First-principles data

Formula, Space group, Functional, Calculated band gap [eV]
MgBe2Zn2Se5, R3m, GW (G0W0 from r2SCAN), 3.47